HSE06 gives the (110) surface of MgZrNi2Bi2 [I-42d] (8.7 Å film) a calculated minimum direct band gap of 0.326 eV.
HISS gives monoclinic CdHg2Te3(010) surface [Cc] (20.7 Å thick film) a calculated minimum direct band gap of 1.177 eV.